First-principles data

orthorhombic Sn$_2$Se$_3$Te (Pmn2$_1$) was studied in HSE12s (remark: doubtful: the gap is so narrow that the bands may be inverted), where its orientationally averaged effective hole mass (harmonic average) equals 0.371 m₀.